crystal & system & functional & remark & isotropic ¹⁷O hyperfine coupling [MHz] & principal ¹⁷O hyperfine value (smallest in size) [MHz] & principal ¹⁷O hyperfine value (middle in size) [MHz] & principal ¹⁷O hyperfine value (largest in size) [MHz] \\
\hline
amorphous InGaZnO4 (cooled at 3 K/ps) & O atom (neighbours Ga at 1.85 Å (which has 5 O), Zn at 2.07 Å (5 O), In at 2.12 Å (6 O); H at 2.16 Å; 2.16 Å from the defect) at interstitial H (charge 0; as H on metal; nearest metals Zn at 1.8 Å, Ga at 2.2 Å, Zn at 2.4 Å, Zn at 2.6 Å and Ga at 2.7 Å) & r²SCAN & a learned potential made the glass; this form is never the stable one in HSE06 & -36.8 & -9.9 & -10.6 & -89.8 \\
amorphous Ga2O3 & O atom (neighbours Ga at 1.87 Å (which has 3 O), Ga at 1.95 Å (5 O), Ga at 1.95 Å (4 O); 1.91 Å from the defect) at an O vacancy holding one H (charge 0; as H on metal; the missing O was bonded to 3 Ga; nearest metals Ga at 1.2 Å, Ga at 1.8 Å, Ga at 2.5 Å, Ga at 3.1 Å and Ga at 3.2 Å) & LAK on r2SCAN geometries & not checked against measurements; a learned potential made the glass; this form is never the stable one in HSE06 & -38.8 & -24.0 & -24.5 & -67.9 \\